Simulation summary

SnZnNiFe [P4mm] / DFT (PBE) / formation energy: 0.08 eV per atom
RbCs$_{5}$O$_{2}$Br$_{2}$ [I4/mmm] / MACE-MPA-0 (machine-learned potential) / Debye temperature from elastic constants: 155.6 K
CsCl-type nickel monoaluminide (110), 8.2 Å film / DFT (PBEsol) / density of states within about 0.2 eV of the Fermi energy: 0.523 states/eV per atom
SrMgO2 [Pnma], (001) surface, 17.1 Å film / r2SCAN meta-GGA / ionization potential (IP): 5.78 eV
MgO (magnesium monoxide) [Fm$\bar{3}$m], (110) surface, 4.5 Å film / DFT-LDA / ionization potential (IP): 4.36 eV; vs observed: MgO (Fm-3m): ionisation energy = 6.7 eV (MIES)
TiHfSSe$_{3}$ [P3m1], neutral S vacancy, 24-atom cell / PBE+D3(BJ) / mean outward relaxation of the nearest neighbours around the defect: 0.012 Å / displacement d$_{max}$ of the most displaced host atom: 0.034 Å
Bi$_{2}$AlGa (11$\bar{2}$0) [P3m1], 4.5 Å film / DFT (PBEsol) / surface energy σ: 0.36 J m⁻²
Ge2ScGaTe5 [P3m1] / DFT-LDA / formation energy: -0.42 eV per atom
stishovite (SiO2) [P42/mnm], (100) surface, 10.6 Å film / optB88-vdW / electron affinity χ: 4.42 eV; vs observed: SiO2 (phase not stated): electron affinity = 0.9 eV
Sn$_{2}$GeSiO$_{8}$ [Imm2] / DFT (PBEsol) / compression modulus: 208 GPa
MoHfO$_{5}$ (010) [Cm], 9.6 Å film / DFT (PBEsol) / ionization potential (IP): 6.99 eV
fluorite ceric oxide, neutral Cu interstitial defect, 24-atom cell / DFT (PBEsol) / displacement d$_{max}$ of the most displaced host atom: 0.064 Å
Ta [Im-3m] / DFT (PBE) / compression modulus: 195 GPa; vs observed: bulk modulus = 196.1 GPa (300 K, Rydberg-Vinet fit, updated ruby pressure scale, diamond anvil cell XRD)
wurtzite ZnS [P63mc], (11-20) surface, 5.8 Å film / DFT (PBEsol) / computed bandgap: 2.67 eV; vs observed: bulk ZnS (2H, P63mc): band gap = 3.91 eV (2 K, gap at Gamma)
Si (elemental silicon) [R$\bar{3}$m], substitutional Ge, under +1% of biaxial strain in the (111) plane, 1 in 32 / DFT (PBEsol) / lattice parameter a: 3.879 Å / c: 9.392 Å / mean dopant–neighbour distance over the 4 closest atoms: 2.401 Å / volume change per atom: 0.166 %
HfGe$_{2}$Si$_{3}$N$_{8}$ [Pm] / HSE06@PBE / computed bandgap: 4.02 eV
Na2K2HCl3 [I4/mmm] / MACE-MPA-0 (machine-learned potential) / polycrystalline shear modulus in the Voigt-Reuss-Hill approximation: 10.27 GPa / Hill-averaged Young's modulus: 25.75 GPa / highest Γ-point phonon frequency of the simulation cell: 808.8 cm⁻¹ / ν (Hill average): 0.254 / polycrystalline P-wave velocity: 4.127 km s⁻¹ / polycrystalline shear wave velocity: 2.370 km s⁻¹
Na$_{4}$SeS$_{5}$ [Cm] / r2SCAN meta-GGA / volumetric mass density: 2.550 g/cm3 / mean nearest-neighbor separation: 2.459 Å / lattice parameter a: 8.999 Å / unit-cell parameter b: 6.997 Å / c: 6.853 Å / β (conventional cell): 90.68 °
YLaSi (100) [I4/mmm], 8.9 Å film / optB88-vdW / work function: 1.99 eV
NiPtGeSi (010) [P2$_{1}$/m], 5.4 Å film / DFT (PBEsol) / work function: 4.77 eV
tetragonal thallium indium selenide (101), 10.4 Å film / PET-OMat-S (machine-learned potential) / surface energy σ: 0.32 J m⁻²
beta-AlGaO$_{3}$ (100) [C2/m], 5.9 Å film / WC (remark: doubtful: it includes the strain energy of another functional's geometry) / surface energy σ: 0.89 J m⁻²
hexagonal-diamond Ge [P63/mmc], (11-20) surface, 12.2 Å film, hydrogen-capped / PET-OMAD-S (machine-learned potential) / surface energy γ relative to the bulk crystal and gas-phase H$_{2}$: 0.329 J m⁻²
Zr$_{2}$Te$_{3}$Se, two-dimensional structure / MACE-MPA-0 (machine-learned potential) / formation energy: -1.02 eV per atom